When the acid dissociation [Hg(C$_5$H$_7$O$_2$)(H$_2$O)$_3$]⁺ ⇌ [Hg(C$_5$H$_7$O$_2$)(OH)] + 2 H$_2$O + H⁺ in water (ligand, in any protonation state: acetylacetonate) is calculated with DLPNO-CCSD(T)/CBS//B3LYP-D4 plus ωB97M-V/SMD solvation with no outer waters and a literature proton hydration energy (remark: the same calculation in ωB97M-V/SMD missed its lab check; the method's mean absolute error on like measurements is 4.4 log units), the dissociation constant (pKa, 25 °C) is -3.0. We ran r2SCAN+rVV10 on antipolar o-Hf$_{0.25}$Zr$_{0.75}$O$_2$ (Pbca) with 6.25% Ca cation substitution compensated by 3.12% vacancies on the O sublattice (zero stress, one Zr$_{23}$Hf$_7$Ca$_2$O$_{62}$ special quasirandom structure (SQS)) and found that its effective CN of Ca is 5.8, its average length of bonds to Ca is 2.314 Å, its effective CN of Zr is 6.6, its average length of bonds to Zr is 2.141 Å, its effective CN of Hf is 6.7 and its average length of bonds to Hf is 2.128 Å. We ran HISS on interstitially incorporated C close to where the SiO$_2$ film meets the 4H-SiC(11$\bar{2}$0) substrate (0.7 Å into the 4H-SiC from interface 2, bonded to 1 C + 3 Si at charge +2, bonded to 1 C + 3 Si at charge -2, Fermi level at the VBM of 4H-SiC, against graphite) (remark: one site in one model; includes a wider rearrangement of the stack; the defect moves or rebonds away from this site; not checked against measurements) and found that its ΔE$_f$, charge state 0 is 1.56 eV. When a substitutional Ce impurity at the Zn site (Ce$_{\mathrm{Zn}}$) in Mg1 O2 Zn1 (Pmc2$_1$, No. 26) (atomically ordered alloy) is calculated with r2SCAN, the no. of unpaired e⁻ (charge +2) is 0.0, the no. of unpaired e⁻ (charge +1) is 1 and the Ce local moment for q = +1 (PAW sphere) is 0.94 Bohr magnetons. We ran HSE06 on polar o-HfO$_2$ co-doped on the cation sublattice with Y (12.5%) and Mo (6.25%) (zero stress, one Hf$_{26}$Y$_4$Mo$_2$O$_{64}$ special quasirandom structure (SQS)) (remark: not checked against measurements) and found that its bulk modulus (Voigt–Reuss–Hill average) is 172 GPa and its Hill average of the shear modulus, μ$_H$ is 95 GPa. We ran r2SCAN + T-matrix and Boltzmann transport on a substitutional Sb impurity at the Ga site (Sb$_{\mathrm{Ga}}$) in wurtzite GaN (P6$_3$mc, No. 186) (charge state +1, 1 unpaired electron, free-carrier scattering neglected, defect concentration 1 × 10²⁰ cm⁻³) (remark: this method missed its lab check on dopants that give free carriers; the defect's scattering is probably a little low; leaves out scattering by the defect's spin or reorientation) and found that its mean defect scattering rate of 1 THz phonons is 15 ns⁻¹, its mean defect scattering rate of 1.5 THz phonons is 730 ns⁻¹, its mean defect scattering rate of 2 THz phonons is 100 ns⁻¹, its mean defect scattering rate of 3 THz phonons is 110 ns⁻¹, its mean defect scattering rate of 4 THz phonons is 54 ns⁻¹ and its mean defect scattering rate of 6 THz phonons is 46 ns⁻¹. We ran DD-PBE0 on HSE06 geometries on a substitutional Ir impurity at the Si site (Ir$_{\mathrm{Si}}$) in zinc-blende SiC (3C polytype, charge 0, spin 1/2, about Cs symmetry, nucleus: Ir with 4 C at 1.99 to 2.00 Å, part of the defect and with the most spin) (remark: probably depends on the cell's size) and found that its net spin within the atom's Voronoi cell is 0.209 electrons. We ran r2SCAN+rVV10 on the band of the Si-O stretch of OH bonded to Si (mixed with the bend of OH bonded to Si; motion of the slab's own bonds; 5 modes per cell) at the reacting site before the step O-SiMe3* + SiCl4 → O-SiCl3* + SiMe3Cl (earlier: SiMe3(NMe2) binds at O-H and loses NMe2 as HNMe2) on (101) surface of α-cristobalite SiO$_2$ with 4.9 Q³ silanols/nm² (1.6 nm² supercell) (remark: such values missed their lab check in r2SCAN+rVV10) and found that its intensity-weighted ⟨ν̃_harm⟩ is 920 1/cm and its ω$_{harm}$ (D in place of H) is 902 1/cm. When Nb diffusing interstitially in C1 Zr1 (Fm$\bar{3}$m, No. 225) is calculated with r2SCAN, the niobium Bader net charge in the minimum-energy state is 1.22 e, the local magnetic moment on Nb in the most stable configuration is 0 Bohr magnetons, the defect-induced volume change upon relaxation, lowest-energy state is 27.4 Å3, the closest Nb-C contact in the lowest-energy structure is 2.03 Å and the closest Nb-Zr contact in the lowest-energy structure is 2.49 Å. When a neutral Pb atom on Ge's site in clean germanium (001) 2×1 surface under an equibiaxial in-plane strain of −3.0% (surface cell area 1.20 nm²) is calculated with HSE06-D3(BJ)//r2SCAN+rVV10 (remark: r2SCAN+rVV10 missed its lab check), the energy change on moving the atom from the ninth layer to the top layer is -1.30 eV, the energy change on moving the atom from the ninth to the third layer, between dimer rows is -0.27 eV, the segregation energy from the ninth to the fourth atomic layer (between the dimer rows), negative if favourable is -0.19 eV and the energy change on moving the atom from the ninth to the sixth layer is -0.01 eV. When the aqueous cleavage of the Si-H bond of Si(CH3)3-H (a cluster model of hydrogen-rich SiC or SiCO) by HF2⁻ (3 further explicit waters, etchant at 1 mol/L, direct path with no adduct) is calculated with LC-ωPBE-D3(BJ)/SMD//B3LYP-D4 (remark: this method missed its lab check), the free energy of activation ΔG$_{act}$ (25 °C, max. rise from reactants or any prior minimum) is 104.4 kJ mol⁻¹ and the log10 k (Eyring, per bond, k in s⁻¹, 25 °C, 1 M etchant) is -5.5. We ran RPBE ΔSCF on r2SCAN+rVV10 geometries on a surface W atom (bonded to 10 W, and to Cl of the adsorbate; 0.1 Å above the adsorbate-free surface's top heavy atom; one of 2 alike) beside intact adsorbed Si(nPr)Cl3 on clean (110) surface of tungsten (at a coverage of 0.88/nm²) (remark: its lab check passed, but had no case like this; at best metastable, as a reacted form is lower) and found that its W 4f7/2 BE (vs. E$_F$, one-point calibration to experiment) is 31.24 eV and its W 4f7/2 CLS relative to the substrate component is -0.15 eV.